DFT results

* short-circuited capacitor of tetragonal P4mm PbTiO<sub>3</sub>(001) with O-terminated IrO<sub>2</sub>(110) electrodes, 11 cation planes thick, ending in TiO2, rutile IrO2 strained to fit the film, abrupt single-domain model, planes counted from the interface that the polarization points away from: r2SCAN+rVV10 (remark: not checked against measurements; an electrode reconstructed) polar cation–anion offset (out of plane, cation plane no. 7) 0.29 Å, polar cation–anion offset (out of plane, cation plane no. 8) 0.39 Å, polar cation–anion offset (out of plane, cation plane no. 9) 0.29 Å, polar cation–anion offset (out of plane, cation plane no. 10) 1.05 Å, polar cation–anion offset (out of plane, cation plane no. 11) 0.36 Å
* short-circuited RhAl(110)/wurtzite ZnO(0001)/RhAl(110) capacitor, film thickness 8 cation planes, CsCl-type RhAl electrodes strained to the film, sharp interfaces, single domain, plane index increasing in the direction of P: r2SCAN+rVV10 (remark: not checked against measurements; the electrode is strained by up to 6.0%) polar cation–anion offset (out of plane, cation plane no. 7) 0.65 Å, polar cation–anion offset (out of plane, cation plane no. 8) 0.71 Å